DFT results

low-density a-InGaZnO₄ (ρ = 5.24 g/cm³), In atom (neighbours O at 2.10, 2.10, 2.12, 2.19 and 2.23 Å; nearest metal Zn at 2.98 Å; 3.66 Å from the defect) at an O vacancy holding one H (charge 0; as H on metal; the missing O was bonded to 1 In, 1 Ga and 1 Zn; nearest metals Zn at 1.9 Å, In at 2.3 Å, Ga at 3.2 Å, In at 3.7 Å and In at 3.8 Å); HSE06 on r2SCAN geometries (remark: not checked against measurements; a learned potential made the glass; it may ionize in a larger cell; this method's Ga and In couplings were 30 to 70% too small in two measured radicals; the isotropic part lacks core polarization; this form is never the stable one in HSE06); A_iso(¹¹⁵In) 501 MHz; principal value of A(¹¹⁵In) with the smallest magnitude 497 MHz; intermediate-magnitude principal value of the ¹¹⁵In hyperfine tensor 497 MHz; ¹¹⁵In HFCC (largest-magnitude principal component) 510 MHz